Simulation summary

Task: estimate the HSE06 result for InAl₂YN₄ (P2/m).
Answer: density 6.033 g/cc, mean nearest-neighbour distance 2.137 angstrom, cell parameter a 5.346 angstrom, b-axis lattice constant 3.141 angstrom, unit cell dimension c 5.429 angstrom and interaxial angle β in the conventional cell 108.7 deg